Simulation summary

* Cu3SbF12 [Im-3m]: DFT-r2SCAN 3d orbital population per Cu atom (occupied states) 8.9, centre of gravity of the occupied Cu 3d states with respect to the Fermi energy -2.82 eV, 5s orbital population per Sb atom (occupied states) 0.6, centre of gravity of the occupied Sb 5s states with respect to the Fermi energy -10.56 eV, 5p orbital population per Sb atom (occupied states) 0.8, centre of gravity of the occupied Sb 5p states with respect to the Fermi energy -7.47 eV
* BaHf3N4 [P63/mmc]: DFT-r2SCAN formation energy per atom -1.68 eV/atom
* Ba5SrCa2 [Cmcm]: DFT-r2SCAN volume 60.5 Å^3/atom
* YIrC2 [Amm2]: DFT-r2SCAN volume 13.6 Å^3/atom
* SrCa6Ag2 [C2/m]: DFT-r2SCAN Re(ε) at 633 nm -9.3, imaginary dielectric function ε_2(633 nm) 4.8
* W3Ir5 [Cmmm]: DFT-r2SCAN average QTAIM charge of W 1.04 e, average QTAIM charge of Ir -0.62 e
* CaMgPtGa2 [Imm2]: DFT-r2SCAN unscreened free-carrier plasma energy ħω_p 5.82 eV, minimum unscreened plasma energy over polarizations 5.14 eV, ħω of the lowest plasmon 12.35 eV, localised surface plasmon Q factor (−ε_1/ε_2) for 633 nm light 0.51, solar-weighted absorptance of an optically thick sample 33 %, fraction of daylight transmitted by a 10-nm-thick film 28 %
* ZrMn2Ga5 [I4/mmm]: DFT-r2SCAN (remark: metallic, and in good metals electrons carry most of the heat) bulk/shear modulus ratio 1.40, longitudinal wave speed c_L 5.08 km s⁻¹, v_t 3.07 km s⁻¹, average sound velocity 3.40 km s⁻¹, T_D 406 K, minimum phonon thermal conductivity 1.0 W/m·K